When Bi2Sb2STe5 (P2/m) (+1% biaxial strain in the (001) plane) is calculated with r²SCAN+D3(BJ), the volume is 32.8 Å³/atom. When AgGaOS (Pc) (ordered P1 structure with 50% unlike-atom pairs) is calculated with DFT-r2SCAN, the onset of strong absorption (10 per μm) is 2.545 eV, the reflectance at 589 nm is 19.53 %, the refractive index at 589 nm is 2.570, the refractive index at 193 nm is 2.273 and the extinction coefficient at 193 nm is 1.241. When CaGaLaSn (Amm2) is calculated with PET-OMat-S (machine-learned potential), the formation energy is -0.66 eV/atom. When Ba5In (P4/mmm) is calculated with DFT-r2SCAN, the elastic constant C33 is 12.26 GPa, the elastic constant C44 is 6.71 GPa, the Poisson's ratio (Hill average) is 0.284, the longitudinal speed of sound in a polycrystal is 2.118 km/s, the transverse speed of sound in a polycrystal is 1.164 km/s and the elastic Debye temperature is 100.4 K. When CaSr4Zn (P4/mmm) is calculated with HSEsol, the density of states within about 0.2 eV of the Fermi level is 0.982 states/eV per atom, the shear modulus (Hill average) is 7.55 GPa, the Young's modulus (Hill average) is 19.48 GPa, the elastic constant C11 is 26.95 GPa, the elastic constant C12 is 7.42 GPa and the elastic constant C13 is 12.30 GPa. When F6NiPb (R-3) is calculated with DFT-HSE06, the largest spin moment on one atom is 1.803 μB. We ran DFT (LDA) on Cs2F6FeRb (I4/m) (ferromagnetic) (remark: doubtful: it includes the strain energy of another functional's geometry) and found that its formation energy is -2.76 eV/atom. We ran DFT-PBEsol on Fe2PdTi3 (P4/mmm) and found that its formation energy is -0.49 eV/atom. When Ge2H6O2S (Cmcm) ([010] axis strained uniaxially by -1.5%) is calculated with r²SCAN+D3(BJ) (remark: doubtful), the hole mass (harmonic mean over directions) is 1.438 m_e. When Ni4Si5V (P3m1) is calculated with DFT-HSE06, the density of states within about 0.2 eV of the Fermi level is 0.329 states/eV per atom. We ran MS1 on AlNbW6 (R-3m) and found that its computed band gap is 0.00 eV. When KO3Ta (Pm-3m) ((110) biaxial strain, ε = -1%) is calculated with r²SCAN-L, the computed band gap is 2.33 eV. When KO3Ta (Pm-3m) is measured, the band gap is 3.6 eV (n-type).